Computed values

mBEEF gives the (101) face of Cu₄Ni₂Y (I4/mmm) (3.8 Å thick) an electronic density of states near the Fermi level (within about 0.2 eV) of 0.472 states/eV per atom.
r²SCAN gives the (10-10) surface of Ni3Sn (P63/mmc) (9.1 Å film) an electronic density of states near the Fermi level (within about 0.2 eV) of 1.008 states/eV per atom.
r2SCAN+SOC predicts that the (110) surface of TaIr (P4/mmm) (8.1 Å film) has an electronic density of states near the Fermi level (within about 0.2 eV) of 0.853 states/eV per atom.
rev-vdW-DF2 predicts that the (10-11) surface of Pd6AuIn8 (R-3) (12.5 Å film) has an electronic density of states near the Fermi level (within about 0.2 eV) of 0.477 states/eV per atom.
r2SCAN+SOC gives ZnCu₂AuY₄ (R3̄m) an electronic density of states near the Fermi level (within about 0.2 eV) of 0.602 states/eV per atom.
HSE12s+SOC predicts that WHfN (P3m1) has an electronic density of states near the Fermi level (within about 0.2 eV) of 0.276 states/eV per atom and an average electron speed at the Fermi level of 7.054 10⁵ m/s.
GGA-PBEsol predicts that RhRuSrP₂ (I4̄m2) has an electronic density of states near the Fermi level (within about 0.2 eV) of 0.361 states/eV per atom, a Voigt–Reuss–Hill shear modulus of 50.93 GPa, a Young's modulus E in the Hill approximation of 129.9 GPa, a c11 of 242.5 GPa, a c12 of 101.4 GPa and a c13 of 51.56 GPa.
DFT-LDA predicts that GaPd₂Ba (P6₃/mmc) has an electronic density of states near the Fermi level (within about 0.2 eV) of 0.480 states/eV per atom.
DFT-LDA gives the (101̄0) face of Al₃CuIr₂Hf₃ (P6̄2m) (18.6 Å thick) an electronic density of states near the Fermi level (within about 0.2 eV) of 0.511 states/eV per atom.
rev-vdW-DF2 gives a (001) film of Pb8Te (about 10 Å thick, with Sn for the outermost Pb) an electronic density of states near the Fermi level (within about 0.2 eV) of 0.528 states/eV per atom.
vdW-DF-C09 gives the (110) face of ZnNb₂Hf₂ (I4/mmm) (9.4 Å thick) an electronic density of states near the Fermi level (within about 0.2 eV) of 1.005 states/eV per atom.
vdW-DF-cx gives the (100) surface of ZrIrAs (Imm2) (6.2 Å film) an electronic density of states near the Fermi level (within about 0.2 eV) of 0.451 states/eV per atom.
HISS predicts that a (100)-oriented slab of AlCa₂F₈ (roughly 13 angstroms thick, using the ordered phase's crystallographic axes, outermost calcium atoms replaced by barium) (remark: doubtful: the cells may differ in a second way, such as a distortion that only some of them made, so their differences needn't come from the stated change) has an electronic density of states near the Fermi level (within about 0.2 eV) of 0.485 states/eV per atom.
v2-sregTM gives a (110)-oriented slab of Y₅Te (thickness ≈ 13 Å) an electronic density of states near the Fermi level (within about 0.2 eV) of 1.400 states/eV per atom.
GGA-PBEsol predicts that WV₂HfN₂ (P4mm) has an electronic density of states near the Fermi level (within about 0.2 eV) of 0.543 states/eV per atom.
r²SCAN gives CoCaSb₂ (P4/nmm) an electronic density of states near the Fermi level (within about 0.2 eV) of 0.475 states/eV per atom, a near-E_F spin polarization of 1.30 % and a maximum local spin moment of 1.036 Bohr magnetons.